{"formula": "VIn3O6", "sg": "R3", "case": "spins alternating (10-10) planes", "xc": "DFT (PBEsol)", "remark": "doubtful: the average over energy may be far from the value at the Fermi level itself, and can even change the other way", "average DOS within approximately ±0.4 eV of the Fermi level [states/eV per atom]": 0.399}
{"formula": "FeCoO4", "sg": "Imm2", "case": "on the lattice of FeIrO4", "xc": "DFT (PBEsol)", "average DOS within approximately ±0.4 eV of the Fermi level [states/eV per atom]": 0.679, "spin polarization near the Fermi level [%]": -12.87, "max. atomic spin moment m_s [μ_B]": 1.686}
{"formula": "Ge5S6", "sg": "R-3m", "xc": "r2SCAN+rVV10", "remark": "doubtful: it relaxed to a cell whose proportions differ from the given one's by over 8%", "average DOS within approximately ±0.4 eV of the Fermi level [states/eV per atom]": 0.249}
{"formula": "Zr4HfCrN6", "sg": "C2/m", "xc": "r2SCAN meta-GGA", "average DOS within approximately ±0.4 eV of the Fermi level [states/eV per atom]": 0.282, "spin polarization near the Fermi level [%]": -18.10, "VRH shear modulus G [GPa]": 99.17, "Hill Young's modulus E_H [GPa]": 248.2, "max. atomic spin moment m_s [μ_B]": 1.780, "polycrystalline Poisson's ratio ν (Hill average)": 0.251}
{"formula": "Ti4RuFe3", "sg": "P4/mmm", "xc": "MS-PBEl", "average DOS within approximately ±0.4 eV of the Fermi level [states/eV per atom]": 0.281}
{"formula": "La3Zr3Pd8", "sg": "R3", "xc": "DFT (PBEsol)", "average DOS within approximately ±0.4 eV of the Fermi level [states/eV per atom]": 0.693}
{"formula": "TaMnNiRh", "sg": "I-4m2", "case": "-0.75% uniaxial strain along [001]", "xc": "HSE06 hybrid DFT", "remark": "doubtful: it relaxed to a cell whose proportions differ from the given one's by over 8%", "average DOS within approximately ±0.4 eV of the Fermi level [states/eV per atom]": 0.361, "max. atomic spin moment m_s [μ_B]": 4.259, "strain-induced change in total energy [meV per atom]": 0.517, "uniaxial stress σ (positive in tension) [GPa]": -1.404}
{"formula": "TaNb2Cu2Al7", "sg": "Cm", "xc": "DFT (PBEsol)", "average DOS within approximately ±0.4 eV of the Fermi level [states/eV per atom]": 0.547}